Simulation summary

ZrTiGe₂O₈ in Immm, Bi atom occupying a Ge lattice site, 1 in 6 by PBE (remark: doubtful) → total spin moment m_s of the cell 0.333 μB, highest spin magnetic moment among all atomic sites 0.066 μB
LaYO₃ (lanthanum yttrium oxide) in P3̄m1, F atom occupying an O lattice site (next to 4 Y), 16.7% F by PBE (remark: doubtful) → total spin moment m_s of the cell 0.001 μB, highest spin magnetic moment among all atomic sites 0.000 μB
YInN2 in Cmmm, C substituting for N (site 3 of 4), 6.25% C by mBJ → total spin moment m_s of the cell 1 μB, highest spin magnetic moment among all atomic sites 0.325 μB
cubic perovskite strontium titanate, neutral Ti-site vacancy, 40-atom cell by PBEsol (remark: doubtful: the moment doesn't fit the electron count, so bands are partly filled on this k-mesh) → total spin moment m_s of the cell 3.333 μB, highest spin magnetic moment among all atomic sites 0.371 μB
ZnSnO3 in P2/c, Al substituting for Sn, 25% Al by PBE (remark: doubtful: the moment doesn't fit the electron count, so bands are partly filled on this k-mesh) → total spin moment m_s of the cell 0.875 μB, highest spin magnetic moment among all atomic sites 0.263 μB
Al₄PAs₃ in Amm2, neutral Al-site vacancy (next to 2 As and 2 P), 32-atom cell by LDA (remark: doubtful) → total spin moment m_s of the cell 0.438 μB, highest spin magnetic moment among all atomic sites 0.128 μB
GeSi₃O₈ in C2/m, neutral Si-site vacancy (site 2 of 2), 36-atom cell by PBE (remark: doubtful: the moment doesn't fit the electron count, so bands are partly filled on this k-mesh) → total spin moment m_s of the cell 3.446 μB, highest spin magnetic moment among all atomic sites 0.339 μB
HT-lithium cobalt oxide, neutral Li self-interstitial, 28-atom cell by PBEsol (remark: doubtful: the moment doesn't fit the electron count, so bands are partly filled on this k-mesh) → total spin moment m_s of the cell 0.817 μB, highest spin magnetic moment among all atomic sites 0.133 μB